{"compound": "BeHg2STe2", "space_group": "#119", "method": "PET-MAD-S 1.6 (machine-learned potential)", "second-order elastic constant C44 [GPa]": 28.34, "Poisson's ratio (Voigt–Reuss–Hill average)": 0.321, "polycrystalline longitudinal sound velocity [km/s]": 3.323, "speed of sound (shear waves, polycrystal) [km/s]": 1.706, "Debye temperature from elastic wave velocities [K]": 188.0}
{"compound": "NbSi2C3", "space_group": "#156", "system": "P = 9 GPa", "method": "SevenNet-0 (machine-learned potential)", "cell volume per atom [Å³ per atom]": 11.2}
{"compound": "ScHfN", "space_group": "P-6m2", "system": "at 10 GPa", "method": "DFT-LDA", "DOS near E_F (about ±0.2 eV) [states/eV per atom]": 0.368}
{"compound": "SnZrPtSe6", "space_group": "#149", "method": "r²SCAN+rVV10", "lattice parameter a [Å]": 6.489, "lattice parameter c [Å]": 6.305, "theoretical density [g/cm3]": 6.348, "mean distance to the closest neighbouring atom [Å]": 2.576}
{"compound": "Ti3CoPt2Si3", "space_group": "P3m1", "method": "r2SCAN meta-GGA", "lattice parameter a [Å]": 3.998, "lattice parameter c [Å]": 10.60, "theoretical density [g/cm3]": 7.661, "mean distance to the closest neighbouring atom [Å]": 2.463}
{"compound": "SnSc3", "space_group": "#221", "method": "GGA-PBEsol", "B_0 [GPa]": 70}
{"compound": "In2NbBr6", "space_group": "C2/m", "method": "MACE-MPA-0 (machine-learned potential)", "E_form [eV atom⁻¹]": -0.97}
{"compound": "MoTa7", "space_group": "#166", "system": "+3.6% strain along the [1-100] axis, no transverse cell relaxation", "method": "GGA-PBEsol", "computed bandgap [eV]": 0.00}